First-principles data

| Formula | System | Method | Work function φ [eV] |
|---|---|---|---|
| MgPd2Cu | thin (110)-oriented layer, thickness ~11 Å, Mn replacing the outermost Cu atoms | DFT-r2SCAN | 4.31 |